DFT results

SiMe2(NMe2)2 adsorbed on bare α-quartz SiO2(0001), closed by siloxane bridges (0.70 intact molecules per nm²) was studied in ωB97M-V//r²SCAN+rVV10 (remark: not checked against measurements), where its ΔE_ads (negative means binding) equals -0.58 eV.